Calculated properties

orthorhombic Cu-Au-Ga compound Cu3Au3Ga2 [Fmmm]
functional: PET-OMAD-S (machine-learned potential)
shear modulus (Hill average): 24.57 GPa
Young's modulus (Hill average): 69.44 GPa
highest zone-centre vibration of the computed cell: 196.6 cm⁻¹
Poisson's ratio (Hill average): 0.413
longitudinal speed of sound in a polycrystal: 3.543 km/s
transverse speed of sound in a polycrystal: 1.363 km/s

tetragonal lithium calcium bismuth oxide LiCa2BiO [P4/mmm]
functional: DFT-PBEsol
shear modulus (Hill average): 45.58 GPa
Young's modulus (Hill average): 108.0 GPa
elastic constant C11: 119.6 GPa
elastic constant C12: 28.20 GPa
elastic constant C13: 32.97 GPa

Hg3S2Te [P3m1]
functional: DFT-PBEsol
shear modulus (Hill average): 13.55 GPa
Young's modulus (Hill average): 37.35 GPa
elastic constant C11: 73.84 GPa
elastic constant C12: 40.74 GPa
elastic constant C13: 36.80 GPa
elastic constant C33: 84.69 GPa

tetragonal W-Ru-Al compound WRuAl [I4mm]
functional: PET-MAD-S 1.6 (machine-learned potential)
shear modulus (Hill average): 107.4 GPa
Young's modulus (Hill average): 273.0 GPa
elastic constant C11: 333.5 GPa
elastic constant C12: 126.8 GPa
elastic constant C13: 152.5 GPa
elastic constant C33: 263.2 GPa

tetragonal Hf-Ag-Cu compound Hf2AgCu [P4mm]
functional: PET-MAD-S 1.6 (machine-learned potential)
shear modulus (Hill average): 52.09 GPa
Young's modulus (Hill average): 136.8 GPa
elastic constant C11: 162.6 GPa
elastic constant C12: 107.0 GPa
elastic constant C13: 99.75 GPa
elastic constant C33: 159.8 GPa

CsLiO [P4/nmm]
functional: DFT-PBEsol
shear modulus (Hill average): 12.28 GPa
Young's modulus (Hill average): 29.27 GPa
elastic constant C11: 83.90 GPa
elastic constant C12: 4.27 GPa
elastic constant C13: 4.68 GPa

cubic potassium sodium phosphide KNa2P [Fm-3m]
functional: DFT-r2SCAN
shear modulus (Hill average): 17.33 GPa
Young's modulus (Hill average): 42.85 GPa
elastic constant C11: 46.91 GPa
elastic constant C12: 17.15 GPa
elastic constant C44: 19.19 GPa

monoclinic PbSiS2Se2 [C2]
functional: DFT (LDA)
remark: doubtful: it relaxed to a cell whose proportions differ from the given one's by over 8%
shear modulus (Hill average): 11.85 GPa
Young's modulus (Hill average): 30.38 GPa
Poisson's ratio (Hill average): 0.282
longitudinal speed of sound in a polycrystal: 2.782 km/s
transverse speed of sound in a polycrystal: 1.532 km/s

hexagonal potassium gallium germanide KGaGe [P63/mmc]
functional: DFT-PBEsol
shear modulus (Hill average): 23.96 GPa
Young's modulus (Hill average): 57.70 GPa
elastic constant C11: 109.0 GPa
elastic constant C12: 27.43 GPa
elastic constant C13: 4.55 GPa

orthorhombic Ta-W-Ti compound TaWTi [Amm2]
functional: SevenNet-0 (machine-learned potential)
shear modulus (Hill average): 36.50 GPa
Young's modulus (Hill average): 103.4 GPa
Poisson's ratio (Hill average): 0.416
longitudinal speed of sound in a polycrystal: 4.330 km/s
transverse speed of sound in a polycrystal: 1.643 km/s
elastic Debye temperature: 216.3 K

tetragonal K2Cs2OCl2 [I4/mmm]
functional: SevenNet-l3i5 (machine-learned potential)
shear modulus (Hill average): 9.45 GPa
Young's modulus (Hill average): 24.06 GPa
elastic constant C11: 32.83 GPa
elastic constant C12: 12.02 GPa
elastic constant C13: 9.41 GPa
elastic constant C33: 31.51 GPa

K2Mg2AsP [P21/m], 2 + 2 superlattice
functional: DFT-PBEsol
shear modulus (Hill average): 20.30 GPa
Young's modulus (Hill average): 49.84 GPa
Poisson's ratio (Hill average): 0.228
longitudinal speed of sound in a polycrystal: 4.770 km/s
transverse speed of sound in a polycrystal: 2.833 km/s
elastic Debye temperature: 317.5 K

rhombohedral ordered Ga0.5Al0.5P0.5As0.5 [R3m]
functional: DFT-PBEsol
shear modulus (Hill average): 45.02 GPa
Young's modulus (Hill average): 113.1 GPa
elastic constant C11: 145.1 GPa
elastic constant C12: 47.06 GPa
elastic constant C13: 39.06 GPa

tetragonal cesium magnesium arsenide CsMg4As3 [P4/mmm]
functional: PET-OMAD-S (machine-learned potential)
shear modulus (Hill average): 18.40 GPa
Young's modulus (Hill average): 45.41 GPa
elastic constant C11: 71.52 GPa
elastic constant C12: 18.85 GPa
elastic constant C13: 13.73 GPa
elastic constant C33: 35.99 GPa

rhombohedral ordered Mg0.75Zn0.25Se [R-3m]
functional: PET-OMat-S (machine-learned potential)
shear modulus (Hill average): 30.16 GPa
Young's modulus (Hill average): 77.48 GPa
elastic constant C11: 105.3 GPa
elastic constant C12: 41.11 GPa
elastic constant C13: 33.21 GPa
elastic constant C33: 113.5 GPa

tetragonal Zr-Rh-Ni compound Zr3RhNi2 [P4/mmm]
functional: SevenNet-l3i5 (machine-learned potential)
shear modulus (Hill average): 24.59 GPa
Young's modulus (Hill average): 70.24 GPa
elastic constant C11: 191.1 GPa
elastic constant C12: 145.7 GPa
elastic constant C13: 151.9 GPa
elastic constant C33: 181.9 GPa

hexagonal ordered Hg0.5Zn0.5S0.5Se0.5 [P63mc]
functional: Stillinger-Weber (force field)
shear modulus (Hill average): 28.29 GPa
Young's modulus (Hill average): 74.88 GPa
elastic constant C11: 109.7 GPa
elastic constant C12: 52.46 GPa
elastic constant C13: 48.56 GPa
elastic constant C33: 117.1 GPa

trigonal Ti4TaCN4 [P3m1]
functional: SevenNet-0 (machine-learned potential)
shear modulus (Hill average): 126.8 GPa
Young's modulus (Hill average): 332.6 GPa
elastic constant C11: 506.3 GPa
elastic constant C12: 197.9 GPa
elastic constant C13: 135.2 GPa
elastic constant C33: 718.4 GPa

tetragonal copper silver silicide Cu5AgSi [P4/mmm]
functional: PET-OMat-S (machine-learned potential)
shear modulus (Hill average): 25.60 GPa
Young's modulus (Hill average): 71.80 GPa
elastic constant C11: 160.4 GPa
elastic constant C12: 86.83 GPa
elastic constant C13: 117.9 GPa
elastic constant C33: 138.3 GPa

trigonal PdKO6Br [P312]
functional: DFT-PBEsol
shear modulus (Hill average): 29.10 GPa
Young's modulus (Hill average): 75.09 GPa
elastic constant C11: 176.1 GPa
elastic constant C12: 79.56 GPa
elastic constant C13: 21.09 GPa

trigonal chromium oxide Cr6O [P-31m]
functional: PET-OMAD-S (machine-learned potential)
shear modulus (Hill average): 65.45 GPa
Young's modulus (Hill average): 181.1 GPa
elastic constant C11: 347.0 GPa
elastic constant C12: 232.4 GPa
elastic constant C13: 199.7 GPa
elastic constant C33: 379.5 GPa

cubic Zn-Cu compound ZnCu7 [Fm-3m]
functional: PET-OMat-S (machine-learned potential)
shear modulus (Hill average): 44.11 GPa
Young's modulus (Hill average): 119.3 GPa
elastic constant C11: 163.9 GPa
elastic constant C12: 119.9 GPa
elastic constant C44: 70.07 GPa
Poisson's ratio (Hill average): 0.352

rhombohedral Ba-Cu-Al compound BaCuAl2 [R-3m]
functional: PET-OMat-S (machine-learned potential)
shear modulus (Hill average): 28.13 GPa
Young's modulus (Hill average): 69.65 GPa
elastic constant C11: 115.5 GPa
elastic constant C12: 30.91 GPa
elastic constant C13: 14.22 GPa
elastic constant C33: 67.81 GPa

BaIr2As2 [I4/mmm]
functional: PET-MAD-S 1.6 (machine-learned potential)
shear modulus (Hill average): 44.46 GPa
Young's modulus (Hill average): 114.0 GPa
elastic constant C11: 190.0 GPa
elastic constant C12: 62.63 GPa
elastic constant C13: 50.38 GPa
elastic constant C33: 109.5 GPa

tetragonal potassium selenate (K2SeO4) [I4/mmm]
functional: DFT-PBEsol
shear modulus (Hill average): 35.62 GPa
Young's modulus (Hill average): 87.87 GPa
elastic constant C11: 148.5 GPa
elastic constant C12: 33.24 GPa
elastic constant C13: 19.09 GPa
elastic constant C33: 80.12 GPa

trigonal Ti5WC4Si2 [P3m1]
functional: SevenNet-l3i5 (machine-learned potential)
shear modulus (Hill average): 97.29 GPa
Young's modulus (Hill average): 252.2 GPa
elastic constant C11: 322.7 GPa
elastic constant C12: 131.2 GPa
elastic constant C13: 154.9 GPa
elastic constant C33: 329.4 GPa

Cs2KAlH6 [Fm-3m]
functional: DFT-r2SCAN
shear modulus (Hill average): 17.02 GPa
Young's modulus (Hill average): 41.11 GPa
elastic constant C11: 46.05 GPa
elastic constant C12: 12.14 GPa
elastic constant C44: 17.06 GPa

monoclinic MgSrBaTeO6 [Cm]
functional: DFT-r2SCAN
remark: doubtful: the cell is unstable against strain in DFT
shear modulus (Hill average): 85.98 GPa
Young's modulus (Hill average): 211.5 GPa
Poisson's ratio (Hill average): 0.230
longitudinal speed of sound in a polycrystal: 6.364 km/s
transverse speed of sound in a polycrystal: 3.769 km/s
elastic Debye temperature: 529.0 K

monoclinic ordered Cd0.5Zn0.5Te0.25S0.75 [Cm]
functional: SevenNet-0 (machine-learned potential)
shear modulus (Hill average): 15.71 GPa
Young's modulus (Hill average): 42.85 GPa
Poisson's ratio (Hill average): 0.363
longitudinal speed of sound in a polycrystal: 3.918 km/s
transverse speed of sound in a polycrystal: 1.815 km/s
elastic Debye temperature: 207.6 K

MgZnGeS4 [I-4]
functional: PET-OMat-S+D3(BJ) (machine-learned potential)
shear modulus (Hill average): 24.18 GPa
Young's modulus (Hill average): 61.27 GPa
elastic constant C11: 64.96 GPa
elastic constant C12: 35.84 GPa
elastic constant C13: 34.14 GPa
elastic constant C33: 57.45 GPa

In5N2P3 [R3m]
functional: PET-MAD-S 1.6+D3(BJ) (machine-learned potential)
shear modulus (Hill average): 36.25 GPa
Young's modulus (Hill average): 95.44 GPa
elastic constant C11: 140.7 GPa
elastic constant C12: 58.62 GPa
elastic constant C13: 53.20 GPa
elastic constant C33: 171.0 GPa

trigonal VW3C2Si2 [P3m1]
functional: PET-OMat-S (machine-learned potential)
shear modulus (Hill average): 105.5 GPa
Young's modulus (Hill average): 274.3 GPa
elastic constant C11: 330.1 GPa
elastic constant C12: 152.5 GPa
elastic constant C13: 188.4 GPa
elastic constant C33: 351.8 GPa